SOGGA run on Fe6Al5Ge (Cmmm, No. 65) finished: total magnetic moment per atom = 0.3 μB/atom
r2SCAN run on β-O (R-3m), +2% biaxial strain in the (0001) plane, other dimensions held finished: total magnetic moment per atom = 1.0 μB/atom
r2SCAN run on Fe3CoSi4 (R3, No. 146), +3.6% biaxial strain parallel to (0001) finished: total magnetic moment per atom = 0.4 μB/atom
r2SCAN run on Ni7Cd (Fm-3m) (remark: doubtful) finished: total magnetic moment per atom = 0.5 μB/atom